Simulation summary

compound & symmetry & case & functional & remark & isotropic ¹¹⁵In hyperfine coupling a [MHz] & axial ¹¹⁵In hyperfine coupling b (A∥ = a + 2b) [MHz] \\
\hline
bixbyite In2O3 & Ia-3 & Ge on In's site next to N on O's site, charge +1, spin 1/2, on the In site with 6 O at a mean 2.18 Å, about C1 symmetry, nucleus: In with 6 O at 2.12 to 2.29 Å, 4.06 Å from the atom with the most spin & DD-PBE0 on HSE06 geometries & this charge is never the stable one; the isotropic part lacks core polarization & -11.5 & 0.19 \\
IGZO & P2/m & gallium-site osmium, Ga and Zn ordered in rows, charge +2, spin 1/2, about Cs symmetry, nucleus: In with 6 O at 2.13 to 2.26 Å, 3.68 Å from the atom with the most spin, mean of 2 alike & r2SCAN on HSE06 geometries & the isotropic part lacks core polarization & 25.0 & 2.93 \\